Simulation summary

Crystal; Method; D_calc [g/cm3]; E_compound − E_competing phases [meV atom⁻¹]; Cohesive energy [eV/atom]; Total density of states (TDOS) at E_F [per eV per atom]
Heusler Fe2VSi; r²SCAN; 7.11; -32; 5.03; 0.36